Computed values

compound & symmetry & case & theory & remark & defect formation enthalpy ΔH_f [eV] \\
\hline
Al3NP2 & P-4m2 & neutral P-on-Al antisite (site 2 of 3), 48-atom cell, from the pure elements & MACE-MPA-0+D3(BJ) (machine-learned potential) & - & 1.5 \\
Al2C4Ta5W & P-3m1 & point defect C_Al (q = 0), relative to the pure elements, supercell of 48 atoms & HSE & doubtful: it includes the strain energy of another functional's geometry & 4.2 \\
IrOTi3 & I4/mcm & point defect H_i (q = 0), relative to the pure elements, supercell of 30 atoms & optPBE-vdW & doubtful: it includes the strain energy of another functional's geometry & 0.2 \\
RaAs2O6 & P-31m & neutral As vacancy, 27-atom cell, from the pure elements & GGA-PBEsol & - & 12.0 \\
Ruddlesden-Popper Mn2O7Sr3 & - & point defect V_O (q = 0) (site 2 of 3), relative to the pure elements, supercell of 48 atoms & BEEF-vdW & not the ground state; doubtful: it includes the strain energy of another functional's geometry & 3.0 \\
S2Se6Sn3Ta & P3m1 & point defect V_Se (q = 0) (site 1 of 6), relative to the pure elements, supercell of 48 atoms & r²SCAN & doubtful: it includes the strain energy of another functional's geometry & 1.8 \\
Bi3Sb2ScTe9 & P3m1 & point defect Sb_Bi (q = 0) (site 3 of 3), relative to the pure elements, supercell of 45 atoms & r2SCAN+D3(BJ) & - & 0.3 \\
BaPd5Au7 & C2 & neutral Au vacancy (next to 7 Au, 1 Ba and 6 Pd), 26-atom cell, from the pure elements & vdW-DF2 & doubtful: it includes the strain energy of another functional's geometry & 0.0 \\
BaCoO2 & P3121 & point defect H_i (q = 0), relative to the pure elements, supercell of 36 atoms & vdW-DF-C09 & doubtful: it includes the strain energy of another functional's geometry & -0.6 \\
MoReS6Ta & - & point defect V_S (q = 0) (next to 1 Re and 2 Ta) in a sheet, relative to the pure elements, supercell of 27 atoms & r2SCAN+rVV10 & doubtful: it includes the strain energy of another functional's geometry & 3.0 \\
N5Nb4V & P-6m2 & point defect Vac_V (q = 0), relative to the pure elements, supercell of 40 atoms & r²SCAN & - & 4.0 \\
In2Al3P5 & I-4m2 & neutral P vacancy (next to 2 Al and 2 In), 30-atom cell, from the pure elements & mBEEF & - & 3.8 \\
Ag3In4SnSr2 & P-4m2 & point defect Sr_In (q = 0) (site 1 of 3), relative to the pure elements, supercell of 30 atoms & r2SCAN+SOC & doubtful: it includes the strain energy of another functional's geometry & 0.8 \\
Al2Cu3Ni3 & R3m & point defect Al_Cu (q = 0) (next to 4 Al, 1 Cu and 3 Ni), relative to the pure elements, supercell of 32 atoms & GGA-PBEsol & - & -0.3 \\
AsBaO5Sc & C2/c & point defect Ba_i (q = 0), relative to the pure elements, supercell of 32 atoms & GGA-PBEsol & - & 0.3 \\
Ir2O8RuW & Cmm2 & point defect V_Ir (q = 0) (site 2 of 2), relative to the pure elements, supercell of 24 atoms & GGA-PBEsol & - & 0.6 \\